Calculated properties

| crystal | space group | system | method | specific surface energy [J/m2] |
|---|---|---|---|---|
| tetragonal TiPt2Cd(114) | I4/mmm | - | r2SCAN meta-GGA | 1.63 |
| monoclinic Ag3SbSe2S2(110) | C2 | - | r2SCAN+rVV10 | 0.38 |
| orthorhombic Ta3Fe4AlSb2(100) | Imm2 | spin-unpolarized | r2SCAN meta-GGA | 2.36 |
| 2H-WSeS(11-20) | - | - | r2SCAN+rVV10 | 1.60 |